Relaxed structures from a DFT study of Mn on In's site at the P core of the Lomer edge dislocation in InP (F-43m)

They can include metastable forms and reference structures, such as a clean host or a free molecule. Learned potentials proposed many of the starting structures, and made any amorphous part.

The defect in the dipole's cell (In279MnP280, net moment 4 μB), relaxed in r2SCAN:
560
Lattice="20.6708 -20.9767 -2.0937 20.6722 20.9767 2.0832 0 0 16.707" pbc="T T T"
In 20.708 -18.763 -0.004
P 22.866 -17.258 -0.006
P 18.733 -17.211 -0.006
In 21.264 -12.772 -0.006
In 25.4 -12.8 -0.007
In 17.209 -12.65 -0.004
In 13.129 -12.452 -0.004
P 23.348 -11.261 -0.007
P 27.556 -11.342 -0.007
P 19.282 -11.201 -0.005
P 11.019 -11.101 -0.003
P 15.232 -11.103 -0.004
In 8.941 -6.94 -0.002
In 13.095 -6.938 -0.003
In 17.19 -6.833 -0.005
In 21.201 -6.739 -0.006
In 25.357 -6.731 -0.007
In 29.583 -6.645 -0.008
In 33.808 -6.648 -0.008
P 11.018 -5.558 -0.002
P 6.936 -5.436 -0.002
P 15.102 -5.435 -0.004
P 19.122 -5.225 -0.005
P 23.234 -5.221 -0.006
P 27.414 -5.17 -0.007
P 35.977 -5.175 -0.009
P 31.695 -5.056 -0.008
In 9.541 -1.369 -0.002
In 12.501 -1.367 -0.002
In 1.577 -0.768 0
In 5.731 -0.841 -0.001
In 16.317 -0.836 -0.005
In 20.471 -0.762 -0.005
In 24.681 -0.729 -0.007
In 38.707 -0.737 -0.01
In 28.962 -0.642 -0.007
In 34.42 -0.646 -0.009
P 20.233 -20.208 2.083
In 23.127 -15.782 2.083
In 19.005 -15.745 2.083
P 25.285 -14.312 2.08
P 21.112 -14.249 2.082
P 17.119 -14.083 2.084
In 19.296 -9.754 2.083
In 23.365 -9.757 2.082
In 27.551 -9.791 2.081
In 11.017 -9.702 2.087
In 15.22 -9.702 2.084
P 8.915 -8.335 2.088
P 13.121 -8.334 2.087
P 17.268 -8.253 2.084
P 25.451 -8.252 2.081
P 21.313 -8.218 2.083
P 29.623 -8.201 2.081
In 11.019 -4.199 2.111
In 7.043 -4.026 2.086
In 14.996 -4.021 2.083
In 18.897 -3.763 2.084
In 23.014 -3.734 2.082
In 27.26 -3.657 2.081
In 36.128 -3.663 2.079
In 31.692 -3.506 2.08
P 9.097 -2.61 2.14
P 12.94 -2.61 2.141
P 5.26 -2.271 2.087
P 16.782 -2.27 2.084
P 20.875 -2.217 2.083
P 25.043 -2.203 2.082
P 38.346 -2.207 2.078
P 29.363 -2.111 2.081
P 34.025 -2.115 2.079
In 8.529 2.018 2.098
In 13.527 2.019 2.097
In 4.221 2.188 2.093
In 17.833 2.191 2.089
In 22.012 2.218 2.084
In 26.1 2.254 2.082
In 37.286 2.25 2.079
In 29.916 2.762 2.08
In 33.47 2.759 2.08
P 11.025 3.226 2.091
P 6.475 3.609 2.083
P 15.576 3.609 2.081
P 19.855 3.72 2.083
P 23.986 3.769 2.082
P 27.81 4.073 2.081
P 35.579 4.071 2.079
P 31.695 4.474 2.08
In 8.95 8.021 2.087
In 13.107 8.02 2.086
In 17.327 8.172 2.084
In 21.455 8.198 2.083
In 25.499 8.323 2.081
In 29.578 8.524 2.081
P 11.026 9.614 2.086
P 15.167 9.633 2.085
P 19.372 9.715 2.084
P 23.431 9.777 2.082
P 27.478 9.873 2.081
In 25.52 14.137 2.081
In 17.364 14.235 2.084
In 21.514 14.227 2.083
P 23.592 15.749 2.082
P 19.484 15.751 2.083
In 20.705 -18.763 4.172
P 22.862 -17.257 4.171
P 18.731 -17.21 4.171
In 21.263 -12.772 4.171
In 25.4 -12.801 4.169
In 17.209 -12.65 4.172
In 13.129 -12.451 4.174
P 23.348 -11.261 4.17
P 27.555 -11.342 4.17
P 19.282 -11.201 4.171
P 11.018 -11.101 4.175
P 15.232 -11.103 4.173
In 8.933 -6.942 4.183
In 13.1 -6.939 4.18
In 17.188 -6.831 4.171
In 21.202 -6.739 4.171
In 25.357 -6.731 4.17
In 29.583 -6.645 4.169
In 33.807 -6.648 4.169
P 11.017 -5.575 4.201
P 6.931 -5.437 4.176
P 15.103 -5.434 4.174
P 19.122 -5.227 4.172
P 23.235 -5.222 4.171
P 27.414 -5.17 4.17
P 35.976 -5.174 4.167
P 31.694 -5.056 4.169
In 9.654 -1.2 4.21
In 12.389 -1.198 4.211
In 1.568 -0.768 4.179
In 5.72 -0.843 4.183
In 16.328 -0.839 4.181
In 20.479 -0.761 4.174
In 24.686 -0.729 4.171
In 38.702 -0.737 4.167
In 28.963 -0.642 4.169
In 34.419 -0.647 4.168
P 7.932 0.626 4.178
P 14.114 0.624 4.177
P 3.754 0.741 4.177
P 18.293 0.743 4.175
P 22.485 0.771 4.172
P 26.7 0.832 4.171
P 36.689 0.829 4.167
P 30.577 1.379 4.169
P 32.81 1.378 4.168
In 11.029 4.824 4.183
In 6.662 5.107 4.174
In 15.396 5.109 4.173
In 19.601 5.196 4.176
In 23.707 5.233 4.175
In 27.69 5.507 4.171
In 35.69 5.505 4.168
In 31.69 5.827 4.169
P 8.923 6.453 4.175
P 13.129 6.452 4.175
P 17.438 6.665 4.174
P 21.607 6.734 4.178
P 25.594 6.896 4.173
P 29.586 7.135 4.17
P 33.798 7.134 4.168
In 11.027 11.177 4.175
In 15.174 11.181 4.176
In 19.357 11.204 4.183
In 23.415 11.211 4.18
In 27.487 11.27 4.172
P 17.271 12.72 4.174
P 25.441 12.721 4.17
P 13.099 12.775 4.174
P 21.403 12.756 4.173
In 19.704 17.233 4.173
In 23.818 17.206 4.173
P 21.842 18.758 4.171
P 20.232 -20.208 6.26
In 23.125 -15.781 6.259
In 19.004 -15.745 6.26
P 25.282 -14.309 6.258
P 21.111 -14.248 6.26
P 17.119 -14.083 6.26
In 19.296 -9.754 6.26
In 23.366 -9.758 6.259
In 27.55 -9.791 6.258
In 11.015 -9.7 6.265
In 15.221 -9.703 6.264
P 8.909 -8.341 6.27
P 13.122 -8.338 6.268
P 17.268 -8.253 6.26
P 25.451 -8.252 6.258
P 21.314 -8.219 6.259
P 29.622 -8.201 6.258
In 11.019 -4.136 6.269
In 7.053 -4.02 6.266
In 14.986 -4.016 6.265
In 18.902 -3.762 6.262
In 23.018 -3.734 6.26
In 27.261 -3.656 6.258
In 36.125 -3.663 6.256
In 31.69 -3.505 6.257
P 9.07 -2.586 6.267
P 12.968 -2.587 6.267
P 5.251 -2.279 6.266
P 16.79 -2.279 6.263
P 20.882 -2.218 6.261
P 25.046 -2.202 6.26
P 38.342 -2.207 6.255
P 29.363 -2.11 6.258
P 34.023 -2.114 6.256
In 8.512 2.021 6.269
In 13.547 2.023 6.268
In 4.214 2.186 6.266
In 17.843 2.195 6.266
In 22.014 2.224 6.26
In 37.284 2.25 6.255
In 26.098 2.258 6.26
In 29.916 2.762 6.258
In 33.47 2.759 6.257
P 11.025 3.217 6.264
P 6.463 3.616 6.264
P 15.589 3.619 6.265
P 19.86 3.726 6.268
P 23.988 3.773 6.265
P 27.81 4.074 6.26
P 35.578 4.071 6.256
P 31.695 4.473 6.257
In 8.949 8.021 6.264
In 13.11 8.021 6.265
In 17.334 8.175 6.269
In 21.46 8.174 6.305
In 25.493 8.326 6.267
In 29.575 8.525 6.26
P 11.026 9.614 6.263
P 15.169 9.633 6.264
P 19.38 9.712 6.27
P 23.425 9.776 6.268
P 27.476 9.873 6.261
In 25.519 14.134 6.264
In 17.363 14.236 6.265
In 21.514 14.222 6.269
P 19.483 15.75 6.26
P 23.589 15.747 6.26
In 20.705 -18.763 8.348
P 22.862 -17.257 8.348
P 18.731 -17.21 8.348
In 21.263 -12.772 8.348
In 25.4 -12.8 8.348
In 17.21 -12.652 8.349
P 23.348 -11.261 8.348
P 27.555 -11.342 8.347
P 19.281 -11.2 8.349
P 15.231 -11.107 8.35
In 13.093 -6.925 8.35
In 17.19 -6.833 8.349
In 21.203 -6.739 8.348
In 25.358 -6.731 8.347
In 29.583 -6.645 8.346
In 33.806 -6.647 8.345
P 11.017 -5.55 8.35
P 15.108 -5.437 8.35
P 19.125 -5.228 8.349
P 23.237 -5.222 8.348
P 27.415 -5.17 8.346
P 35.973 -5.173 8.345
P 31.693 -5.055 8.346
In 9.651 -1.223 8.349
In 12.391 -1.222 8.349
In 16.325 -0.838 8.35
In 20.481 -0.758 8.349
In 24.684 -0.726 8.347
In 38.701 -0.737 8.344
In 28.96 -0.64 8.346
In 34.418 -0.647 8.345
P 22.486 0.775 8.349
P 26.698 0.836 8.349
P 36.689 0.828 8.344
P 30.577 1.379 8.346
P 32.81 1.378 8.345
In 23.671 5.26 8.345
In 27.681 5.512 8.349
In 35.69 5.505 8.345
In 31.689 5.827 8.346
P 29.584 7.132 8.346
P 33.798 7.134 8.345
P 17.272 12.72 8.349
P 21.401 12.746 8.35
P 25.43 12.714 8.348
P 21.835 18.756 8.348
In 13.125 -12.451 8.35
P 11.011 -11.106 8.35
In 8.941 -6.927 8.351
P 6.928 -5.439 8.351
In 1.567 -0.768 8.353
In 5.723 -0.843 8.352
P 7.939 0.62 8.351
P 14.107 0.617 8.35
P 3.754 0.739 8.353
P 18.292 0.741 8.35
In 11.031 4.82 8.351
In 6.659 5.112 8.352
In 15.409 5.122 8.353
In 19.639 5.231 8.353
P 8.924 6.452 8.351
P 13.131 6.451 8.351
P 17.449 6.672 8.357
P 21.617 6.784 8.43
P 25.587 6.895 8.353
In 11.027 11.177 8.351
In 15.176 11.184 8.354
In 19.352 11.188 8.387
In 23.409 11.186 8.391
In 27.478 11.269 8.356
P 13.097 12.776 8.35
In 19.699 17.232 8.35
In 23.813 17.205 8.351
P 20.233 -20.208 10.436
In 23.127 -15.781 10.436
In 19.005 -15.745 10.437
P 25.286 -14.312 10.437
P 21.112 -14.249 10.437
P 17.119 -14.084 10.438
In 19.296 -9.753 10.438
In 23.365 -9.757 10.436
In 27.55 -9.79 10.435
In 11.015 -9.7 10.436
In 15.221 -9.703 10.435
P 8.909 -8.341 10.432
P 13.122 -8.338 10.432
P 17.268 -8.253 10.439
P 25.451 -8.252 10.435
P 21.313 -8.218 10.437
P 29.622 -8.2 10.434
In 11.019 -4.137 10.431
In 7.054 -4.019 10.436
In 14.986 -4.016 10.435
In 18.902 -3.762 10.435
In 23.017 -3.733 10.436
In 27.26 -3.655 10.435
In 36.125 -3.663 10.433
In 31.69 -3.505 10.434
P 9.071 -2.586 10.432
P 12.967 -2.587 10.432
P 5.252 -2.278 10.438
P 16.789 -2.279 10.436
P 20.881 -2.217 10.436
P 25.046 -2.201 10.436
P 38.342 -2.207 10.432
P 29.362 -2.11 10.435
P 34.023 -2.114 10.433
In 8.512 2.021 10.434
In 13.547 2.024 10.432
In 4.215 2.186 10.439
In 17.846 2.199 10.435
In 22.016 2.232 10.436
In 37.285 2.25 10.432
In 26.089 2.266 10.435
In 29.915 2.762 10.434
In 33.469 2.759 10.434
P 11.026 3.218 10.438
P 6.463 3.616 10.44
P 15.589 3.618 10.438
P 19.861 3.728 10.437
P 23.985 3.785 10.436
P 27.81 4.073 10.434
P 35.578 4.071 10.433
P 31.695 4.473 10.434
In 8.949 8.021 10.438
In 13.114 8.024 10.438
In 17.369 8.207 10.439
Mn 21.424 8.192 10.436
In 25.435 8.345 10.435
In 29.563 8.525 10.434
P 11.026 9.614 10.439
P 15.173 9.632 10.438
P 19.448 9.675 10.439
P 23.321 9.707 10.435
P 27.454 9.858 10.435
In 25.52 14.133 10.435
In 17.359 14.234 10.438
In 21.511 14.219 10.436
P 19.48 15.749 10.437
P 23.587 15.744 10.436
P 21.614 6.783 12.443
In 20.708 -18.763 12.524
P 22.866 -17.258 12.525
P 18.733 -17.211 12.526
In 21.264 -12.772 12.525
In 25.4 -12.8 12.524
In 17.209 -12.65 12.526
In 13.129 -12.451 12.526
P 23.348 -11.261 12.524
P 27.556 -11.342 12.523
P 19.282 -11.201 12.526
P 11.018 -11.101 12.526
P 15.232 -11.103 12.526
In 8.934 -6.942 12.519
In 13.1 -6.939 12.519
In 17.188 -6.831 12.527
In 21.202 -6.738 12.525
In 25.357 -6.73 12.524
In 29.583 -6.645 12.522
In 33.807 -6.647 12.521
P 11.017 -5.575 12.5
P 6.932 -5.437 12.526
P 15.103 -5.434 12.526
P 19.122 -5.226 12.525
P 23.235 -5.221 12.524
P 27.414 -5.17 12.523
P 35.975 -5.174 12.522
P 31.694 -5.056 12.522
In 9.653 -1.203 12.491
In 12.39 -1.202 12.491
In 1.568 -0.768 12.527
In 5.721 -0.843 12.521
In 16.328 -0.838 12.518
In 20.48 -0.757 12.523
In 24.683 -0.726 12.524
In 38.702 -0.737 12.52
In 28.96 -0.64 12.523
In 34.419 -0.647 12.522
P 7.934 0.626 12.524
P 14.112 0.623 12.523
P 3.755 0.741 12.528
P 18.292 0.743 12.523
P 22.485 0.775 12.523
P 26.697 0.836 12.522
P 36.69 0.829 12.521
P 30.577 1.379 12.522
P 32.81 1.377 12.522
In 11.031 4.825 12.519
In 6.663 5.107 12.53
In 15.405 5.117 12.525
In 19.637 5.23 12.521
In 23.669 5.26 12.527
In 27.68 5.512 12.52
In 35.69 5.505 12.521
In 31.689 5.827 12.521
P 8.923 6.453 12.527
P 13.131 6.452 12.525
P 17.445 6.668 12.52
P 25.586 6.894 12.517
P 29.584 7.132 12.522
P 33.798 7.134 12.521
In 11.026 11.178 12.526
In 15.175 11.184 12.522
In 19.352 11.19 12.488
In 23.409 11.186 12.479
In 27.478 11.269 12.514
P 17.271 12.721 12.527
P 21.401 12.747 12.524
P 25.43 12.714 12.522
P 13.097 12.776 12.527
In 19.699 17.232 12.524
In 23.814 17.205 12.521
P 21.835 18.756 12.524
P 20.241 -20.208 14.613
In 23.128 -15.782 14.613
In 19.005 -15.744 14.614
P 25.285 -14.311 14.612
P 21.113 -14.249 14.613
P 17.119 -14.083 14.614
In 19.296 -9.754 14.614
In 23.365 -9.757 14.612
In 27.551 -9.791 14.611
In 11.017 -9.702 14.614
In 15.22 -9.702 14.614
P 8.915 -8.335 14.614
P 13.121 -8.334 14.613
P 17.268 -8.253 14.615
P 25.451 -8.252 14.612
P 21.313 -8.218 14.613
P 29.623 -8.2 14.611
In 11.019 -4.201 14.591
In 7.044 -4.026 14.617
In 14.997 -4.022 14.617
In 18.897 -3.762 14.613
In 23.014 -3.733 14.612
In 27.259 -3.656 14.611
In 36.128 -3.663 14.61
In 31.691 -3.505 14.611
P 9.099 -2.61 14.562
P 12.94 -2.612 14.562
P 5.261 -2.271 14.617
P 16.781 -2.271 14.614
P 20.875 -2.216 14.613
P 25.043 -2.202 14.612
P 38.346 -2.207 14.609
P 29.362 -2.11 14.611
P 34.025 -2.115 14.61
In 8.53 2.019 14.605
In 13.528 2.021 14.603
In 4.221 2.188 14.613
In 17.835 2.196 14.606
In 22.011 2.224 14.613
In 26.096 2.258 14.611
In 37.286 2.25 14.609
In 29.915 2.763 14.61
In 33.47 2.759 14.61
P 11.025 3.226 14.611
P 6.475 3.609 14.621
P 15.576 3.611 14.616
P 19.855 3.725 14.607
P 23.985 3.772 14.607
P 27.809 4.073 14.609
P 35.579 4.071 14.61
P 31.695 4.473 14.61
In 8.95 8.021 14.615
In 13.109 8.022 14.613
In 17.333 8.176 14.606
In 21.459 8.174 14.568
In 25.492 8.326 14.602
In 29.575 8.526 14.609
P 11.026 9.614 14.615
P 15.169 9.633 14.613
P 19.38 9.712 14.604
P 23.425 9.776 14.602
P 27.476 9.873 14.609
In 25.519 14.134 14.606
In 17.363 14.236 14.611
In 21.514 14.222 14.604
P 19.484 15.75 14.614
P 23.59 15.747 14.612
P 7.995 0.61 16.705
P 14.05 0.608 16.703
P 3.769 0.746 16.706
P 18.278 0.748 16.701
P 22.477 0.771 16.701
P 26.696 0.832 16.7
P 36.693 0.828 16.697
P 30.577 1.379 16.699
P 32.81 1.378 16.699
In 11.029 4.823 16.704
In 6.663 5.111 16.705
In 15.395 5.112 16.702
In 19.6 5.196 16.698
In 23.706 5.233 16.697
In 27.689 5.507 16.698
In 35.69 5.506 16.698
In 31.69 5.827 16.698
P 8.924 6.453 16.705
P 13.128 6.453 16.703
P 17.438 6.666 16.7
P 21.607 6.734 16.695
P 25.593 6.896 16.697
P 29.586 7.135 16.698
P 33.798 7.134 16.698
In 11.027 11.177 16.704
In 15.174 11.181 16.701
In 19.357 11.205 16.692
In 23.415 11.211 16.691
In 27.487 11.27 16.697
P 17.271 12.72 16.702
P 25.441 12.721 16.699
P 13.098 12.775 16.704
P 21.403 12.756 16.7
In 19.704 17.233 16.701
In 23.818 17.206 16.699
P 21.842 18.758 16.701
